r²SCAN+rVV10 run on an 8-layer stack of BN in Ab Bc Ca Ab Bc Ca Ab Bc stacking, sites lettered from the bottom, anions in capitals (remark: not checked against measurements) finished: mean electrostatic potential at layer 5's atoms minus layer 4's (from the bottom) = 125.8 mV, electron transfer upward from layer 4 to layer 5 = -3.25 ×10¹² cm⁻², mean electrostatic potential at layer 6's atoms minus layer 5's (from the bottom) = 125.2 mV, electron transfer upward from layer 5 to layer 6 = -3.24 ×10¹² cm⁻², mean electrostatic potential at layer 7's atoms minus layer 6's (from the bottom) = 122.2 mV, electron transfer upward from layer 6 to layer 7 = -3.21 ×10¹² cm⁻²
r²SCAN+rVV10 run on 5-layer stack of WS2 in AbA CaC AbA BcB CaC stacking, bottom-up stacking notation, uppercase anions (remark: not checked against measurements) finished: mean electrostatic potential at layer 5's atoms minus layer 4's (from the bottom) = -60.9 mV, electron transfer upward from layer 4 to layer 5 = 1.71 ×10¹² cm⁻²
r²SCAN+rVV10 run on 5-layer stack of MoS2 in AbA BcB CbC AcA CaC stacking, bottom-up stacking notation, uppercase anions (remark: not checked against measurements) finished: mean electrostatic potential at layer 5's atoms minus layer 4's (from the bottom) = -7.7 mV, electron transfer upward from layer 4 to layer 5 = 0.10 ×10¹² cm⁻²
r²SCAN+rVV10 run on parallel-stacked 5-layer WSe₂ with an AbA BcB AbA BcB AbA sequence, bottom-up stacking notation, uppercase anions (remark: not checked against measurements) finished: mean electrostatic potential at layer 5's atoms minus layer 4's (from the bottom) = 38.8 mV, electron transfer upward from layer 4 to layer 5 = -1.36 ×10¹² cm⁻²